{"formula": "Fe5Ga7", "sg": "I4mm, #107", "xc": "DFT-PBEsol", "ΔEf [eV per atom]": -0.08}
{"formula": "Lu3HfN4", "sg": "Cmmm, #65", "xc": "PET-OMAD-S (machine-learned potential)", "lowest optical phonon frequency at Γ (imaginary shown as negative) [1/cm]": 106.8}
{"formula": "Hg3Zn3S4Se2", "sg": "P3m1, #156", "xc": "Stillinger-Weber (force field)", "G_Hill [GPa]": 27.01, "VRH Young's modulus [GPa]": 72.32, "C11 [GPa]": 110.5, "C12 [GPa]": 56.45, "C13 [GPa]": 54.02, "C33 [GPa]": 122.2}
{"formula": "Ru3PtAl4", "sg": "R-3m, #166", "case": "biaxial ε∥ = -1.5%, (0001) plane", "xc": "DFT-r2SCAN", "strain perpendicular to the (0001) plane [%]": 1.123}
{"formula": "Y4Hf3", "sg": "I4/mmm", "case": "+1% biaxial strain in the (001) plane", "xc": "DFT-r2SCAN", "remark": "doubtful: the average over energy may be far from the value at the Fermi level itself, and can even change the other way", "density of states N(E) averaged over approximately EF ± 0.2 eV [states/eV per atom]": 1.536}
{"formula": "VFe2Pt2", "sg": "C2/m, #12", "xc": "PET-OMat-S (machine-learned potential)", "cell volume per atom [Å3/atom]": 13.6}
{"formula": "Al3B4Sb5As2", "sg": "Imm2, #44", "xc": "DFT-PBEsol", "cell volume per atom [Å3/atom]": 20.8}
{"formula": "bismuth diselenide", "sg": "C2/m, #12", "xc": "r²SCAN+D3(BJ)", "cell parameter a [Å]": 16.74, "length of lattice vector b [Å]": 4.162, "length of lattice vector c [Å]": 12.09, "D_calc [g/cm³]": 7.301, "average nearest-neighbor distance [Å]": 2.606, "conventional unit-cell parameter β [deg]": 127.6}